DFT results

[LAK ΔSCF on r2SCAN geometries] low-density a-InGaZnO4 (ρ = 4.75 g/cm³), Ga atom (neighbours O at 1.83, 1.86, 1.89 and 1.91 Å; nearest metal In at 3.10 Å; 3.9 Å from the defect) at an O vacancy (charge +2; the missing O was bonded to 2 In and 1 Ga; nearest metals Ga at 2.0 Å, In at 2.4 Å, Zn at 2.8 Å, Ga at 2.8 Å and In at 2.8 Å) (remark: not checked against measurements; a learned potential made the glass; includes a lasting rearrangement of the glass; without the cell's charged background, about 0.2 eV higher per unit of positive charge): XPS chemical shift ΔEb of the Ga 2p level relative to its mean in the defect-free film = 0.23 eV